Simulation summary

HSE run on orthorhombic Hf0.5Zr0.5O2(100) film on an amorphous SiO2 substrate, added Al atom (bonded to 4 O at 1.83 to 1.96 Å and 1 Si at 2.53 Å; 1.5 Å into the orthorhombic Hf0.5Zr0.5O2 from the interface) at an O vacancy with 2 Al in place of Hf and Zr beside it (charge -2; 1.0 Å into the orthorhombic Hf0.5Zr0.5O2 from the interface) in a stack (remark: one small model of the interface; the alloy is an ordered stand-in) finished: IAO-derived net atomic charge q(Al) in the ground state = 0.97 e